First-principles data

Within r²SCAN+rVV10, polar Pca21 HfO2 containing 6.25 Y atoms per 100 cation sites and 1.56 compensating vacancies per 100 O sites (dopants successively filling adjacent cation sheets normal to [001]) (relaxed lattice, Hf30Y2O63 simulation cell) is found to have an average Bader charge of Y of 2.22 e, an average Bader charge of Hf of 2.73 e and an average Bader charge of O of -1.37 e.
Within r²SCAN+rVV10, antipolar orthorhombic Pbca ZrO2 with an yttrium cation fraction of 6.25% and a compensating oxygen-vacancy concentration of 1.56% of O sites (epitaxially strained to the (111) plane of the polar phase at -3% biaxial strain, in its own lowest-energy orientation, single Zr30Y2O63 SQS) is found to have an average Bader charge of Y of 2.22 e, an average Bader charge of Zr of 2.68 e and an average Bader charge of O of -1.35 e.